DFT results

Co5Al6 (Immm), +1.6% uniaxial deformation along [100]; HSE06; calculated band gap: 0.00 eV
AlN (Fm-3m), +1.5% uniaxial strain along [001]; r2SCANh; calculated band gap: 6.06 eV [experiment: unstrained AlN (phase not stated): band gap = 6.2 eV (298 K, second group's measurement, ±0.1 eV, optical absorption)]
Mn5B2 (C2/c), +3% uniaxial strain along [010], other dimensions held; HSE06; calculated band gap: 0.00 eV
RbInAs (C2/m); r2SCANh; calculated band gap: 1.09 eV
InAl3As2P2 (P3m1), -1.5% uniaxial strain along [11-20]; PBEsol; calculated band gap: 1.30 eV
Ga2Al2PAs3 (P3m1), +2% uniaxial deformation along [0001]; PBEsol+D3(BJ); calculated band gap: 0.98 eV
ZrTe (Fm-3m); HSE06; calculated band gap: 0.00 eV
TaNi2Mo8 (C2/m); r2SCAN; calculated band gap: 0.00 eV